Ta16CaSr7O48 (Cm, #8), (021) facet by r2SCAN -> surface energy 1.28 J m⁻²
La4Ba3O9 (R3, #146), (01-15) facet by r2SCAN -> surface energy 0.76 J m⁻²
CrFe4Na3O9 (C2/c, #15), (010) facet by r2SCAN+rVV10 -> surface energy 1.03 J m⁻²
InMgSc (P-62m, #189), (21-30) facet by r2SCAN -> surface energy 1.19 J m⁻²
ordered Cd0.5Zn0.5Te (I-42d, #122), (110) facet by r2SCAN+rVV10 -> surface energy 0.40 J m⁻²
MoCu16Ca7S16 (C2/m, #12), (20-1) facet by r2SCAN -> surface energy 0.36 J m⁻²
Be17Mg2 (R-3m, #166), (0001) facet by r2SCAN+rVV10 -> surface energy 1.97 J m⁻²
PbCd7Be8Ge16P32 (I-4, #82), (100) facet by r2SCAN (remark: perhaps lowered by a distortion) -> surface energy 1.21 J m⁻²